DFT results

compound, case, theory, remark, "desorption energy, ΔE_des [eV]"
otherwise H-terminated GaN(0001)-(2×2) with N adatoms, "reaction C2H5* → C2H5(g) (desorption of a radical) at a surface N adatom, adjacent Ga-H group, surface supercell of 1.05 nm²", ωB97M-V//r²SCAN+rVV10, not checked against measurements, 4.20
otherwise H-terminated 4H-SiC(000-1) with bilayer steps, "reaction SiH3* → SiH3(g) (desorption of a radical) at a surface Si atom at a step's edge, adjacent Si-H group, surface supercell of 2.62 nm²", r²SCAN+rVV10, not checked against measurements, 3.03
"GaAs (001) (beta2(2x4) reconstruction, otherwise clean)", "reaction Cl* → Cl(g) (desorption of a radical) at a surface Ga atom at the trench's edge, one As neighbor left uncapped, A_cell = 2.55 nm²", RPBE//r²SCAN+rVV10, not checked against measurements; a carrier lies partly on the slab's underside, 2.45
otherwise bare InP(110), "reaction Ga(CH3)2* → GaCH3* + CH3(g) (desorption of a radical) at a surface P atom, 1.47 nm² surface cell", rev-vdW-DF2//r²SCAN+rVV10, not checked against measurements; includes a rearrangement of the surface, 2.74
H-covered diamond(001)-2×1, "reaction H* → H(g) (desorption of a radical) at a surface C atom, 1.01 nm² cell", r²SCAN+rVV10, not checked against measurements, 4.58
otherwise H-terminated GaN(0001)-(2×2) with N adatoms, "reaction Cl* → Cl(g) (desorption of a radical) at a surface Ga atom, 1.05 nm² surface cell", rev-vdW-DF2//r²SCAN+rVV10, not checked against measurements, 4.82
H-terminated AlN(0001), "reaction H* → H(g) (desorption of a radical) at a surface Al atom, H on 3 of every 4 surface atoms, 1.00 nm² slab cell", ωB97M-V//r²SCAN+rVV10, not checked against measurements, 4.03
otherwise clean GaP(001)-2×4 with mixed dimers, "reaction H* → H(g) (desorption of a radical) at a surface Ga atom, a neighbouring P bears nothing, 2.36 nm² cell", HSE06-D3(BJ)//r²SCAN+rVV10, not checked against measurements, 1.58
otherwise clean GaAs(111)A-2×2, "reaction H* → H(g) (desorption of a radical) at a surface Ga atom, a neighbouring As bears nothing, 1.66 nm² cell", rev-vdW-DF2//r²SCAN+rVV10, not checked against measurements, 1.95
otherwise H-terminated InN(0001)-(2×2) with N adatoms, "reaction CH3* → CH3(g) (desorption of a radical) at a surface N adatom, adjacent In-H group, surface supercell of 1.30 nm²", r²SCAN+rVV10, not checked against measurements, 3.61
otherwise H-covered 4H-SiC(11-20), "reaction Cl* → Cl(g) (desorption of a radical) at a surface Si atom, a neighbouring C bears H, 1.07 nm² cell", RPBE//r²SCAN+rVV10, not checked against measurements, 4.25